* monoclinic HfO$_2$(-111) hydroxylated to 2.3 OH/nm² at terminal sites and 2.3 OH/nm² at bridging sites, reaction O-H* + Ru(EtCp)2 → O-Ru(EtCp)* + EtCpH (Ru(EtCp)2 = bis(ethylcyclopentadienyl)ruthenium), 1.31 nm² surface unit cell, gas-phase pressure of 10 Pa: transition-state theory on ωB97M-V//r2SCAN+rVV10 (remark: r2SCAN+rVV10 missed its lab check on sticking probabilities) Arrhenius activation energy at 250 °C, relative to the adsorbed state 2.35 eV, log k (base 10, k in s⁻¹) for the surface reaction from the adsorbed state at 250 °C -9.9, log10(k_−1/s⁻¹) for the reverse step at 250 °C 8.2, log10 of the reaction probability per surface collision at 250 °C -17.2
* bare Cu(111), reaction Ru(C6H6)(chd) → C12H13Ru* + H* (by C-H scission; Ru(C6H6)(chd) = (benzene)(1,3-cyclohexadiene)ruthenium) at a full inhibitor layer of butanethiol (bound by BuSH → C4H9S* + ½ H2; 6.1 per nm²), less one molecule per cell,, 1.48 nm² cell, gas at 10 Pa: transition-state theory on rev-vdW-DF2//r2SCAN+rVV10 (remark: not checked against measurements; with estimated vibrations) Arrhenius activation energy at 250 °C, relative to the adsorbed state 2.81 eV, log k (base 10, k in s⁻¹) for the surface reaction from the adsorbed state at 250 °C -13.5, log10(k_−1/s⁻¹) for the reverse step at 250 °C 9.8, log10 of the reaction probability per surface collision at 250 °C -27.7
* clean Ru(0001), reaction Ir(MeCp)(chd) → C12H14Ir* + H* (by C-H scission; Ir(MeCp)(chd) = (1,3-cyclohexadiene)(methylcyclopentadienyl)iridium), 1.01 nm² surface unit cell, gas-phase pressure of 10 Pa: transition-state theory on r2SCAN+rVV10 (remark: this method missed its lab check on sticking probabilities; a higher saddle may lie on the way; crowded by its periodic images; the adsorbed molecule has a nearly broken bond; with estimated vibrations) Arrhenius activation energy at 250 °C, relative to the adsorbed state 1.17 eV, log10 of the forward prefactor in s⁻¹ at 250 °C, with the adsorbed state as the initial state 14.2, log k (base 10, k in s⁻¹) for the surface reaction from the adsorbed state at 250 °C 3.0
* amorphous RuO$_2$ film on Ru(0001) bearing 3.8 OH/nm² (model of the native oxide on Ru), reaction CoCp2 → C10H9Co* + H* (by C-H scission, and then H2O leaves to the gas, taking the surface's OH with it; CoCp2 = bis(cyclopentadienyl)cobalt), 1.57 nm² surface unit cell, gas-phase pressure of 10 Pa: transition-state theory on optB88-vdW//r2SCAN+rVV10 (remark: r2SCAN+rVV10 missed its lab check on sticking probabilities; crowded by its periodic images; its electronic state is in doubt; one patch of a glass that a learned potential made; the adsorbed molecule is an ion) Arrhenius activation energy at 250 °C, relative to the adsorbed state 1.35 eV, log k (base 10, k in s⁻¹) for the surface reaction from the adsorbed state at 250 °C -0.9